According to r2SCAN, MoWB4 (space group R-3m, #166) (R-3m order with 0% unlike pairs) has an electronic DOS in a window of about ±0.4 eV centered on the Fermi energy of 0.275 states/eV per atom and a ΔE relative to the R-3m ordered structure (14% unlike pairs) of 1.203 meV/atom. At the r2SCAN level, GdCuF6 (space group R-3m, #166) (remark: without LO-TO splitting) shows a highest phonon wavenumber at q = 0 (without LO–TO splitting) of 599 cm⁻¹. At the SCAN+rVV10 level, LuTiZr6 (space group P-6m2, #187) shows an electronic DOS in a window of about ±0.2 eV centered on the Fermi energy of 0.727 states/eV per atom. According to r2SCAN, marcasite-type NiAs2 (+2.25% biaxial strain in the (001) plane) has a maximum first-shell bond length around nickel of 2.397 Å and an out-of-plane strain normal to (001) of -2.129 %.